First-principles data

HfTiPd2W2 [Imm2] | optB86b-vdW (remark: doubtful: it includes the strain energy of another functional's geometry) | enthalpy of formation: -0.07 eV per atom